Calculations on an ordered alloy with Fe on 1 of 16 Mo sites in Mo (Im-3m) (neutral Mo15Fe cell of symmetry Pm-3m, in tension along [100], other stresses relaxed) with DFT-r2SCAN yield a relative change in volume ΔV/V0 under 12.5% tensile strain of 4.9 %, a relative change in volume ΔV/V0 under 13.8% tensile strain of 5.0 % and a relative change in volume ΔV/V0 under 15% tensile strain of 5.0 %.